DFT results

hybrid DFT (HSE06) run on Al4P2AsSb (space group Amm2, orthorhombic) finished: theoretical largest gap near EF = 1.083 eV, theoretical energy gap between occupied and unoccupied states = 1.083 eV
DFT (r2SCAN) run on V2MoCr (space group P4/mmm, tetragonal), (110) facet, 8.4 Å thick film finished: D(E) averaged from about 0.2 eV below to about 0.2 eV above EF = 0.987 states/eV per atom
DFT (r2SCAN) run on ZnIn4P4S (space group R3m, rhombohedral) finished: theoretical minimum direct band gap = 0.989 eV
DFT (r2SCAN) run on ScZr2Bi (space group Cmcm) finished: D(E) averaged from about 0.2 eV below to about 0.2 eV above EF = 0.902 states/eV per atom
rev-vdW-DF2 run on TaPt9Cu2 (space group P4/mmm, tetragonal), Nb_Ta defect, 1/4 substitution finished: D(E) averaged from about 0.4 eV below to about 0.4 eV above EF = 0.883 states/eV per atom
DFT (r2SCAN) run on HgZn3STe3 (space group P3m1, trigonal) finished: cell volume per atom = 27.9 Å^3/atom
DFT (LDA) run on Cu2RuBr6 (space group R-3, rhombohedral) finished: magnetic moment = 0.06 Bohr magnetons per atom
DFT (r2SCAN) run on CaCr2O6 (space group C2/m, monoclinic), Y_Ca defect, 1/4 substitution finished: unit-cell parameter a = 10.39 Å, lattice parameter b = 3.724 Å, c = 6.763 Å, average distance from the dopant site to its 6 nearest neighbors = 2.270 Å, ΔV/V (per-atom volumes) = -0.807 %
DFT-PBEsol run on KMgCuSe2 (space group P2/c, monoclinic) finished: cell volume per atom = 25.5 Å^3/atom
HISS run on HfAuIn (space group P-6m2, hexagonal), Mg_In defect, 1/12 substitution (remark: doubtful: the cells may differ in a second way, such as a distortion that only some of them made, so their differences needn't come from the stated change) finished: D(E) averaged from about 0.4 eV below to about 0.4 eV above EF = 0.363 states/eV per atom
hybrid DFT (HSE06) run on ZrSnO4 (space group I41/a, tetragonal) finished: cell volume per atom = 11.4 Å^3/atom
DFT-PBEsol run on BaMnS2O8 (space group P321, trigonal), neutral O_i defect, cell size N_atoms = 36 finished: net magnetic moment of the simulation cell (spin only) = 15 μ_B, largest local spin magnetic moment μ_spin = 4.269 μ_B
DFT (r2SCAN) run on VO2 (space group Cmcm), (100) surface, 8.4 Å film finished: magnetic moment = 0.33 Bohr magnetons per atom
PET-OMat-S (machine-learned potential) run on RuPt (space group P4/mmm, tetragonal), (110) facet, 11.4 Å thick film finished: specific surface energy = 2.42 J/m2
GAM run on AcGaF6 (space group R-3m) finished: mean high-frequency relative permittivity = 2.521, static refractive index n(0) averaged over directions = 1.588, optical anisotropy Δn (ne − no) = 0.027
DFT (LDA) run on Ag2Cu3In (space group Cm, monoclinic), (010) facet, 7.6 Å thick film (remark: doubtful) finished: D(E) averaged from about 0.2 eV below to about 0.2 eV above EF = 0.378 states/eV per atom
r2SCAN+D3(BJ)-ATM run on MoSi7C8 (space group I-4m2, tetragonal), Ge_Si defect (site 1 of 2), 1/14 substitution finished: D(E) averaged from about 0.4 eV below to about 0.4 eV above EF = 0.071 states/eV per atom, spin polarization around the Fermi energy = 49.37 %, net magnetic moment of the simulation cell (spin only) = 3.954 μ_B, largest local spin magnetic moment μ_spin = 1.092 μ_B
PET-MAD-S 1.6 (machine-learned potential) run on In3PSb2 (space group P-3m1, trigonal) finished: cell volume per atom = 25.6 Å^3/atom
DFT (r2SCAN) run on In2Ga2P3Sb (space group P1, triclinic), neutral V_P defect (next to 3 Ga and 1 In), cell size N_atoms = 32 finished: average outward relaxation of the first-neighbor shell around the defect = -0.187 Å, max. displacement of host atoms = 1.315 Å
HSE06+D3(BJ) run on Te3As4 (space group R-3m, rhombohedral) (remark: doubtful) finished: D(E) averaged from about 0.4 eV below to about 0.4 eV above EF = 0.172 states/eV per atom
DFT (r2SCAN) run on CsLiPbSe2, (001) surface slab, thickness ≈ 10 Å, indices referred to the ordered cell, K substituted for the outermost Cs finished: theoretical bandgap energy = 1.79 eV
r2SCAN+rVV10 run on chromium(V) fluoride (CrF5) (space group C2/c, monoclinic), neutral V_F defect (site 3 of 3), 36-atom cell, Cr-rich growth conditions finished: E_form = -1.88 eV
r2SCAN+D3(BJ)-ATM run on germanium diarsenide (GeAs2), neutral Ge_As defect (site 4 of 4) in a sheet, cell size N_atoms = 48 finished: electron affinity = 4.80 eV
DFT (r2SCAN) run on Pt3B (space group P2221, orthorhombic), C_B defect, 1/8 substitution finished: unit-cell parameter a = 3.820 Å, lattice parameter b = 7.260 Å, c = 3.969 Å, average distance from the dopant site to its 6 nearest neighbors = 2.132 Å, ΔV/V (per-atom volumes) = -0.141 %